DFT results

compound & space group & case & functional & remark & result \\
\hline
w-InN with a 180° domain wall on (10-10) & - & IDB* model of the zigzag inversion domain boundary, ε11 = ε22 = -2% (3 = polar axis) & r2SCAN meta-GGA & not checked against measurements; one structure has almost no gap & wall energy 231.5 mJ/m²; Peierls barrier of the domain wall per unit area 449.3 mJ/m² \\
clean TiN(100) surface & - & reaction RuCp2 → C10H9Ru* + H* (by C-H scission, on the surface's metal atoms; RuCp2 = bis(cyclopentadienyl)ruthenium) at a full inhibitor layer of acetic acid (bound by AcOH → C2H3O2* + ½ H2; 5.6 per nm²), 1.78 nm² supercell, gas pressure 10 Pa & transition-state theory on r2SCAN+rVV10 & not checked against measurements; from a constrained structure, not a true saddle; the final products' energy is unknown; with estimated vibrations & log10(net TOF / s⁻¹) at 150 °C, without competing reactions -50.9; log10(net TOF / s⁻¹) at 250 °C, without competing reactions -41.1; log10(net TOF / s⁻¹) at 350 °C, without competing reactions -34.4 \\
Ta at the Σ13 (431)[-111] symmetric tilt grain boundary in bcc Mo & - & area per solute atom of 1.01 nm² & r2SCAN meta-GGA & not checked against measurements & free surface segregation energy E_seg (bulk Mo substitutional reference, most stable site on either fracture surface, exothermic negative) 0.02 eV \\
N_O with added H near the a-HfO2/a-InGaZn4O7 interface & - & at a depth of 6.7 Å in amorphous InGaZn4O7 from interface 1 & r2SCAN meta-GGA & one site in one model; not checked against measurements & Eb(H) referenced to H interstitial 5.8 Å inside a-InGaZn4O7, bound > 0, EF = EC of a-InGaZn4O7 1.14 eV \\
Cu & Fm-3m & in tension along [210], other stresses relaxed & r2SCAN meta-GGA & - & volume change at 10% tensile strain 1.6 % \\
copper dialuminide & I4/mcm & randomly distributed substitutional Cu on Al sites, concentration 4% on the aluminum sublattice, 2.9 per 100 sites overall & r2SCAN on PBEsol geometries & - & DOS at EF 0.34 states/(eV atom) \\
o-Hf0.75Zr0.25O2 (Pca2₁, polar) with 4.69% of O sites vacant and uncompensated & - & zero stress, one Hf24Zr8O61 special quasirandom structure (SQS) & HSE06 hybrid DFT & not checked against measurements & a lattice parameter 5.244 Å; cell parameter b 5.037 Å; unit-cell edge c 5.051 Å \\
a-In–Ga–Zn–O with cation ratio In:Ga:Zn = 3:1:1 & - & Ga atom (bonded to 5 O; 3.00 Å from the defect) at interstitial H (charge -1; as a hydroxyl; nearest metals In at 2.7 Å, In at 2.7 Å, In at 2.9 Å, In at 3.0 Å and Ga at 3.0 Å) & HSE06 on r2SCAN geometries & such values missed their lab check; a learned potential made the glass; metals trap two of the electrons, and in HSE06 such forms are almost never as stable as charge +1 & ⁷¹Ga quadrupole coupling C_Q (eQV_zz/h) -7.3 MHz \\
subsurface interstitial O under the ferromagnetic Ni(111) surface & - & O coverage of 2.1 atoms/nm², most favorable site at most 2.15 Å beneath the surface & rev-vdW-DF2 & - & maximum displacement of the host atoms 0.30 Å; E_strain(host) 0.96 eV \\
Σ3 (441)/(225)[1-10] asymmetric tilt grain boundary in fcc Ag & - & - & RPBE & not checked against measurements & work of separation (W_sep) 1.14 J/m² \\
bare Co(0001) surface & - & reaction Mo(MeCp)(CO)2(NO) → O* + C8H7MoNO2* (Mo(MeCp)(CO)2(NO) = dicarbonyl(methylcyclopentadienyl)(nitrosyl)molybdenum), 0.84 nm² supercell & rev-vdW-DF2//r2SCAN+rVV10 & not checked against measurements; other bonds change too & energy of the adsorbed products relative to the separated reactants, with surface annealing -5.20 eV \\
gas-phase dissociative electron attachment e⁻ + Co(CO)(NO)(CNMe) → Co(CO)(CNMe) + NO⁻ & - & CNMe: methyl isocyanide & r2SCAN-D4//ωB97X-D3(BJ) & not checked against measurements; the double hybrid and the other functionals disagree & thermodynamic threshold energy at 0 K 2.06 eV \\
an O vacancy holding one H in amorphous In-Zn oxide (In:Zn = 1:5) & - & charge 0, with H bonded to Zn at 1.69 Å, Zn at 1.76 Å, and 2.41 Å from the nearest O & r2SCAN meta-GGA & a learned potential made the glass & Bader charge of the hydrogen atom -0.45 e \\
(10-14) MgCl2 surface & - & reaction Mg* + Cl* + H(Me2amd)(g) → Mg(Me2amd)* + HCl(g) (Me2amd = N,N'-dimethylacetamidinate) at a top Mg atom (originally bonded to 5 Cl), 1.56 nm² surface cell & rev-vdW-DF2//r2SCAN+rVV10 & not checked against measurements & reaction energy of the ligand uptake step 0.37 eV \\
beta-gallia & C2/m & Pt-on-Ga substitution, octahedral Ga site, +1 charge state & GGA-PBEsol & - & on-site spring constant k_min of platinum in the most compliant direction 39.9 eV/Å²; Pt self-force constant in the principal direction of intermediate stiffness 48.1 eV/Å²; largest eigenvalue of the on-site force-constant matrix of Pt 51.3 eV/Å² \\
wurtzite AlN alloyed with Ca and Si at 12.5% and 12.5% of the cation sites, respectively & - & zero stress, one Al36Ca6Si6N48 special quasirandom structure (SQS) & HSE06 on r2SCAN+rVV10 geometries & this method missed its lab check & calculated band gap Eg (counting any defect levels) 3.77 eV \\